Simulation summary

shorted capacitor of wurtzite Al0.67Sc0.33N (0001) on Pt(111) and under Al(111), 8 cation planes thick, ordered alloy with zigzag chains of the rarer cation, fcc Pt and fcc Al strained to fit the film, abrupt single-domain model, polarized away from the top interface, planes counted from the interface that the polarization points away from | r2SCAN+rVV10 (remark: not checked against measurements; an electrode reconstructed) | out-of-plane polar cation-anion offset in cation plane 7: 0.54 Å | out-of-plane polar cation-anion offset in cation plane 8: 0.59 Å
interstitial H in amorphous In-Ga-Zn oxide (In:Ga:Zn = 3:1:2), charge -1, with H bonded to Zn at 1.66 Å, In at 1.98 Å, and 2.50 Å from the nearest O | r²SCAN (remark: a learned potential made the glass; this method's wavenumbers just missed their lab check) | highest harmonic wavenumber of H: 1403 cm-1 | Bader charge of H: -0.42 e